Compound & Symmetry & Case & Functional & Result \\
\hline
NbCoNiAl & #216 & uniaxial strain ∥ [111]: +2%, transverse dimensions constant & r²SCAN & mean NN distance 2.585 angstrom; shortest bond length from Ni to its first coordination sphere 2.583 angstrom; maximum first-shell bond length around nickel 2.648 angstrom \\
SrPdH$_{2}$ & #166 & lattice parameters set to BaPdH$_{2}$ values & r²SCAN & mean NN distance 1.925 angstrom; mean bond length between the Sr site and its 6 nearest neighbours 2.718 angstrom \\
BaNbAuAs$_{2}$ & #119 & lattice parameters set to BaNbNiAs$_{2}$ values & r²SCAN & mean NN distance 2.743 angstrom; mean bond length between the Au site and its 4 nearest neighbours 2.586 angstrom \\
Pb$_{2}$Cd$_{2}$SSe$_{3}$ & #160 & lattice parameters set to Sn$_{2}$Cd$_{2}$SSe$_{3}$ values & r²SCAN & mean NN distance 2.868 angstrom; mean bond length between the Pb site and its 6 nearest neighbours 2.991 angstrom \\
cesium hexabromoniobate(V) & #166 & lattice parameters set to CsNbCl$_{6}$ values & r²SCAN & mean NN distance 2.670 angstrom; d$_{avg}$ (Br site to first-shell neighbours) 2.500 angstrom \\
discandium carbide & #227 & lattice parameters set to Hf$_{2}$C values & r²SCAN & mean NN distance 2.252 angstrom; mean bond length between the Sc site and its 3 nearest neighbours 2.252 angstrom \\
NbW$_{3}$Al$_{4}$ & #6 & lattice parameters set to Ti$_{3}$NbAl$_{4}$ values & r²SCAN & mean NN distance 2.722 angstrom; mean bond length between the W site and its 12 nearest neighbours 2.842 angstrom \\
Ta$_{5}$Mo & #12 & lattice parameters set to V$_{5}$Mo values & r²SCAN & mean NN distance 2.577 angstrom; d$_{avg}$ (Ta site to first-shell neighbours) 2.700 angstrom \\